DFT results

formula & symmetry & system & method & calculated E_gap [eV] \\
\hline
Au3Cd (111) & Pm-3m, No. 221 & 9.7 Å thick film & PW91 & 0.00 \\
As2Ga3P (10-10) & P6_3mc, No. 186 & 10.2 Å thick film & HSE06@PBE & 1.70 \\
Br2NbSSe & C2/m, No. 12 & sheet, 2-layer stack & r2SCAN+D3(BJ) & 1.35 \\
CoGeNiSi (010) & Pmc2_1, No. 26 & 17.5 Å thick film & r2SCAN & 0.00 \\